- H6NC2OCl in P2_1/m, substitutional P impurity at the C site (next to 3 H), site fraction 1/8: LDA total spin moment m_s of the cell 1 μB, largest single-site spin moment (m_max) 0.456 μB
- Ta2SnO6 in C2/c, V substituting for Sn, 1 in 4: r2SCAN+rVV10 total spin moment m_s of the cell 3 μB, largest single-site spin moment (m_max) 2.177 μB
- Al2Te5 (aluminum telluride) in C2/m, substitutional Ge impurity at the Al site, site fraction 1/10: M05 total spin moment m_s of the cell 1 μB, largest single-site spin moment (m_max) 0.212 μB
- monoclinic Ba2BiTaO6, substitutional P impurity at the O site (4-fold site), site fraction 1/18: PBEsol total spin moment m_s of the cell 1 μB, largest single-site spin moment (m_max) 0.463 μB